crystalline Os3Pd on amorphous ZrO2 | r2SCAN with HSE06 band edges (remark: a learned potential made the glass; doubtful) | hole barrier 3.22 eV
Al2O3 covered by largely disordered LaMo, with 7 O/nm² at the interface | r2SCAN with HSE06 band edges (remark: a learned potential made the glass; doubtful) | hole barrier 5.303 eV
ZrO2 covered by crystalline TaAlN2, with 4.5 O/nm² at the interface | r2SCAN with HSE06 band edges (remark: a learned potential made the glass; doubtful) | hole barrier 4.166 eV
ZrO2 covered by Sn3Ti | r2SCAN with HSE06 band edges (remark: a learned potential made the glass; doubtful) | hole barrier 3.833 eV